Calculated properties

According to GGA-PBEsol, MoPt₅ (space group P6̄2m, no. 189) has an average DOS within approximately ±0.2 eV of the Fermi level of 1.186 states/eV per atom.

At the r²SCAN level, Cu₃BiSe₄ (space group P4̄3m, no. 215) shows a mean atomic volume of 23.4 Å3/atom.

According to BEEF-vdW, SnV₂Te₄ (space group C2/m, no. 12) (remark: doubtful: it includes the strain energy of another functional's geometry) has an E_f of -0.20 eV atom⁻¹.

At the r²SCAN level, Mg2LaTaO6 (space group R-3) (remark: doubtful) shows a CBM effective mass of 1.57 m_e.

At the r²SCAN+rVV10 level, CoAuAgIn (space group I4̄m2, no. 119) (under 6 GPa) (remark: doubtful) shows a net magnetic moment μ of 0.00 Bohr magnetons per atom.

At the r²SCAN level, HfSi₂O₆ (space group C222, no. 21) (under 10 GPa) shows a cell parameter a of 5.051 angstrom, a b-axis length of 9.273 angstrom, a lattice constant c of 5.857 angstrom, a crystallographic density Dx of 4.003 g/cm3, a mean NN distance of 1.621 angstrom and a d_min(O–first shell) of 1.578 angstrom.

At the r²SCAN level, Mg₂HgZnTe₄ (space group P3m1, no. 156) shows an E_onset (α = 10 μm⁻¹) of 2.512 eV, a 589 nm reflectivity of 24.68 %, a real part of the complex refractive index at 589 nm of 2.945, an imaginary part of the refractive index at 589 nm of 0.278, a real part of the complex refractive index at 193 nm of 1.639 and an imaginary part of the refractive index at 193 nm of 2.274.

According to HSE, Cu2ZnSnS4 (space group Pmn21) (at 8 GPa) has an E_onset (α = 10 μm⁻¹) of 3.326 eV, a 589 nm reflectivity of 21.21 %, a real part of the complex refractive index at 589 nm of 2.697, an imaginary part of the refractive index at 589 nm of 0.158, a real part of the complex refractive index at 193 nm of 2.610 and an imaginary part of the refractive index at 193 nm of 1.367. In experiments on Cu2ZnSnS4 (I-4) at ambient pressure, the refractive index is 1.912 (at 193.7 nm, 300 K, spectroscopic ellipsometry).

At the GAM level, Ag₂UF₆ (space group P6̄2m, no. 189) (remark: without LO-TO splitting) shows a highest optical phonon frequency at Γ of 424 cm^-1.

At the GGA-PBEsol level, Ga₃Al₂P₄As (space group R3m, no. 160) ((0001) biaxial strain, ε∥ = +1.5%, ε⊥ = 0) (remark: doubtful) shows a CBM effective mass of 0.36 m_e.

According to HSE, Tl₂NbBr₂I₄ (space group I4/mmm, no. 139) (fixed Cs₂NbBr₂I₄ cell) (remark: doubtful: a missing or small moment may come from starting with too little spin, or none) has a calculated Eg of 0.00 eV.

According to GGA-PBEsol, PtSi4 (space group Ccce) has an average DOS within approximately ±0.2 eV of the Fermi level of 0.119 states/eV per atom.